r²SCAN+rVV10 run on dehydrated a-SiO2 (strained, exposed Si sites, 1.4 free OH nm⁻²), C atom (in C4H10N; bonded to 3 H and C; one of 2 alike) of reacted SiH2(NEt2)2 (split into C4H12NSi (on O) and C4H10N (on Si)), 0.69 nm⁻² coverage (remark: one small patch, and a learned potential made the glass; the surface is metastable, as it has a lower form; other products may be lower) finished: bond length C-H = 1.09 Å, bond length C-C = 1.52 Å, height above the adsorbate-free surface's top heavy atom = 0.4 Å